Calculated properties

crystal	space group	case	theory	remark	result
ZrVB4	P6/mmm	-	r2SCAN meta-GGA	-	D(E) averaged from about 0.4 eV below to about 0.4 eV above E_F 0.328 states/eV per atom
ZrNb2MoS8	Imm2	-	rVV10	doubtful	D(E) averaged from about 0.4 eV below to about 0.4 eV above E_F 0.589 states/eV per atom
YPtSi2	P21/m	neutral Si vacancy (4-fold site), 32-atom cell	HSE06 hybrid DFT	-	D(E) averaged from about 0.4 eV below to about 0.4 eV above E_F 0.312 states/eV per atom
Ba2Ag4Sn3Bi	P-4m2	Sb substituting for Sn (4-fold site), 1 in 12	r2SCAN+SOC	-	D(E) averaged from about 0.4 eV below to about 0.4 eV above E_F 0.442 states/eV per atom
C54-TiSi2	-	substitutional silver impurity at the silicon site (Ag_Si), 1 in 24	r2SCAN+SOC	-	D(E) averaged from about 0.4 eV below to about 0.4 eV above E_F 0.410 states/eV per atom
LaPd4Pt2Sb	P-4m2	-	r2SCAN meta-GGA	-	D(E) averaged from about 0.4 eV below to about 0.4 eV above E_F 0.350 states/eV per atom; enthalpy of mixing ΔH_mix from the P4/mmm end members LaPd6Sb and LaPt6Sb -16.88 meV per atom
ScPdGa5	P4/mmm	neutral antisite scandium on the palladium sublattice (Sc_Pd), 28-atom cell	HSE06 hybrid DFT	-	D(E) averaged from about 0.4 eV below to about 0.4 eV above E_F 0.295 states/eV per atom
Pd7B3	P63mc	neutral boron vacancy defect (Vac_B), 40-atom cell	r2SCAN meta-GGA	-	D(E) averaged from about 0.4 eV below to about 0.4 eV above E_F 0.344 states/eV per atom
NiAuZn6	P4/mmm	-	r2SCAN meta-GGA	-	D(E) averaged from about 0.4 eV below to about 0.4 eV above E_F 0.273 states/eV per atom
PtPdNi2Si2	P4mm	-	HISS	-	D(E) averaged from about 0.4 eV below to about 0.4 eV above E_F 0.111 states/eV per atom
AgCu2O4	C2/c	substitutional fluorine impurity at the oxygen site (F_O), 1 in 16	HISS	-	D(E) averaged from about 0.4 eV below to about 0.4 eV above E_F 0.174 states/eV per atom
W3PN2	P-62c	-	mBEEF	-	D(E) averaged from about 0.4 eV below to about 0.4 eV above E_F 0.466 states/eV per atom
Ti4GeC2P	P-6m2	neutral germanium self-interstitial (Ge_i), 32-atom cell	BEEF-vdW	-	D(E) averaged from about 0.4 eV below to about 0.4 eV above E_F 0.441 states/eV per atom
Hf2ZrTiN4	P4/mmm	-	HSE06 hybrid DFT	-	D(E) averaged from about 0.4 eV below to about 0.4 eV above E_F 0.310 states/eV per atom
Sr2Au4InSi3	P-4m2	substitutional platinum impurity at the gold site (Pt_Au) (site 1 of 3), 25% Pt	HSE06 hybrid DFT	-	D(E) averaged from about 0.4 eV below to about 0.4 eV above E_F 0.337 states/eV per atom
Zr2FePd9	P4/mmm	-	OFR2	-	D(E) averaged from about 0.4 eV below to about 0.4 eV above E_F 0.444 states/eV per atom; spin polarization around the Fermi energy -22.60 %; largest on-site spin moment 3.421 μ_B
Hf2Ta2TeS3Se4	Cm	-	vdW-DF3-opt2	-	D(E) averaged from about 0.4 eV below to about 0.4 eV above E_F 0.403 states/eV per atom
Ta4MoSi3C8	P3m1	-	HSE12s	-	D(E) averaged from about 0.4 eV below to about 0.4 eV above E_F 0.341 states/eV per atom
Ru2InSn	P4/mmm	-	r2SCAN meta-GGA	-	D(E) averaged from about 0.4 eV below to about 0.4 eV above E_F 0.488 states/eV per atom
Zr4S2Se5Te	P3m1	substitutional arsenic impurity at the sulfur site (As_S) (site 1 of 2), 1 in 6	N12	-	D(E) averaged from about 0.4 eV below to about 0.4 eV above E_F 0.251 states/eV per atom
CrCoGe	P63/mmc	substitutional gallium impurity at the germanium site (Ga_Ge), 1 in 12	HSE06 hybrid DFT	-	D(E) averaged from about 0.4 eV below to about 0.4 eV above E_F 0.351 states/eV per atom; spin polarization around the Fermi energy 23.55 %; net magnetic moment of the simulation cell (spin only) 42.2 μ_B; largest on-site spin moment 2.962 μ_B
Ba2RhAuN	P4/mmm	-	LAK	-	D(E) averaged from about 0.4 eV below to about 0.4 eV above E_F 0.418 states/eV per atom
TiMo3S6Se2	Pmm2	neutral molybdenum vacancy defect (Vac_Mo) (next to 6 S), 24-atom cell	r2SCAN meta-GGA	doubtful: the cell, or its vacuum, may be too small for this result	D(E) averaged from about 0.4 eV below to about 0.4 eV above E_F 0.193 states/eV per atom
Cr3Si-type V3Ge	-	substitutional rhenium impurity at the vanadium site (Re_V), 1 in 24	DFT (PBEsol)	-	D(E) averaged from about 0.4 eV below to about 0.4 eV above E_F 1.180 states/eV per atom